DFT results

compound & space group & case & functional & remark & result \\
\hline
Cs5BiMo4O16 & C2/c & Nb_Mo center, 8f site at (0.21, 0.31, 0.64) & r2SCAN with HSE06 band edges & further charges may be stable & number of unpaired electrons (q = +2) 1; number of unpaired electrons (q = +1) 0.00; number of unpaired electrons (q = 0) 1; number of unpaired electrons (q = -1) 0.00 \\
RbCrI3 & C2/c & (001) surface, ending in Rb over 2 I, from the bulk band edges & r2SCAN+U+rVV10 & - & ionization energy 4.78 eV \\
AgZnPO4 & P21 & self-trapped hole & r2SCAN & - & self-trapping energy 1.08 eV; level energy relative to the VBM (E − E_VBM) 2.29 eV; distortion energy E_dist 1.21 eV; hopping activation energy E_a 0.40 eV \\
Ti3MoC4 & R-3m & (01-12) face, terminated by half a plane of C over half a plane of Ti, half a plane of C and TiMo & r2SCAN & - & mean tensile surface stress (τ_11 + τ_22)/2 1.5 N/m \\
pyrophyllite dehydroxylate (Al2Si4O11) & - & O_i center & r2SCAN+rVV10 with HSE06 band edges & further charges may be stable & number of unpaired electrons (q = 0) 0.00; number of unpaired electrons (q = -1) 1; number of unpaired electrons (q = -2) 0.00 \\
CdIn4As4Se & R3m & Mg_In center, 3a (0, 0, 0.6) & HSE06 & - & trap level E_t − E_v (-/0) 0.04 eV; trap depth E_c − E_t (-/0) 0.39 eV \\
BaPd(SO4)2 & C2/m & Cl_O center, Wyck. 4i, x/a = 0.36, y/b = 0, z/c = 0.03 & r2SCAN with HSE06 band edges & - & trap level E_t − E_v (0/+) 2.01 eV; trap depth E_c − E_t (0/+) 1.31 eV; trap level E_t − E_v (-/0) 2.07 eV; trap depth E_c − E_t (-/0) 1.26 eV \\
La5Ge2C2 & Pbam & (110) surface, ending in Ge over Ge and La and, on the other side, ending in La over La and C & r2SCAN & - & averaged surface energy E_surf 0.99 J/m2; directionally averaged mean tensile surface stress f 1.1 N/m \\
GdH2Cl & R-3m & - & r2SCAN+rVV10 & - & theoretical 1L band gap 1.86 eV; theoretical E_g,dir (monolayer) 2.13 eV \\
MgMnGa4Se8 & P-4 & (100) surface, ending in Se over half a plane of Se and MnGa2, from the bulk band edges & r2SCAN+rVV10 & - & conduction band minimum below the vacuum level 4.47 eV \\
SrNiF6 & R-3m & - & r2SCAN+U & - & closest Ni–F contact distance 1.77 Å; closest Sr–F contact distance 2.65 Å \\
AgMnO4 & P21/c & - & r2SCAN with HSE06 band edges & - & p-type doping limit above the VBM 0.56 eV; n-type pinning energy below the conduction band minimum -0.74 eV \\